Calculated properties

According to PET-MAD-S 1.6+D3(BJ) (machine-learned potential), the (100) surface of Ga2AsSb (space group Pmn21) (8.3 Å film) has a specific surface energy of 0.7 J/m^2.

At the r2SCAN level, the (1 0 0) facet of Cu₅Ge (space group Cmmm, no. 65) (5.5 Å film) shows a specific surface energy of 1.5 J/m^2.